Calculated properties

Crystal	Symmetry	Functional	Remark	Formation energy referenced to the P3m1 phases of AlSiP and AlSiAs [meV per atom]
Al4Si4AsP3	Cm	HSE06	doubtful: it includes the strain energy of another functional's geometry	0.462